DFT results

[r2SCAN+rVV10] clean Ru(0001), isopropoxodimethylaluminium adsorbed on a full inhibitor layer of acetylacetone (enol) (bound by Hacac → C5H7O2* + ½ H2; 2.5 per nm²), less one molecule per cell,, A = 1.57 nm² per cell (remark: not checked against measurements): energy of molecular adsorption, with negative values meaning bound = -1.74 eV
[r2SCAN+rVV10] amorphous HfO2 with 6.7 OH per nm², H2O adsorbed on a full inhibitor layer of ethanethiol (bound by EtSH + OH* → C2H5S* + H2O; 3.3 per nm²), 1.19 nm² cell (remark: this method missed its lab check on layers' densities and losses; one patch of a glass that a learned potential made; the reference surface relaxed to a lower form): energy of molecular adsorption, with negative values meaning bound = -0.76 eV